{"formula": "CsNaSb2Zn2", "sg": "P-3m1", "xc": "HSE06", "CBM effective mass [m₀]": 0.12}
{"formula": "AlCu2GaO4", "sg": "P-3m1", "xc": "PBEsol", "CBM effective mass [m₀]": 0.54}
{"formula": "Ge2KLaO6", "sg": "Imm2", "xc": "r2SCAN+D3(BJ)", "CBM effective mass [m₀]": 0.21}
{"formula": "LaSc2In3N6", "sg": "P3m1", "xc": "PBEsol", "CBM effective mass [m₀]": 0.59}
{"formula": "AlIn2O6Sc", "sg": "C2/m", "xc": "PBEsol", "CBM effective mass [m₀]": 0.30}
{"formula": "AlCaCl5FIn", "sg": "P1", "xc": "HSE06", "CBM effective mass [m₀]": 1.02}
{"formula": "Y2AlGaO4S2", "sg": "I4mm", "xc": "BEEF-vdW", "CBM effective mass [m₀]": 0.30}
{"formula": "F2O2Pd", "sg": "P-1", "xc": "TASK", "CBM effective mass [m₀]": 2.52}
{"formula": "GeN2Na2", "sg": "I4/mmm", "xc": "PBEsol", "CBM effective mass [m₀]": 0.28}
{"formula": "Br2H2SSeTl4", "sg": "Pm", "xc": "LDA", "CBM effective mass [m₀]": 0.24}
{"formula": "AsBi2Mg4O12P", "sg": "Amm2", "xc": "mTASK", "CBM effective mass [m₀]": 0.90}
{"formula": "GeLi2SSe2", "sg": "Cmc21", "xc": "HISS", "CBM effective mass [m₀]": 0.57}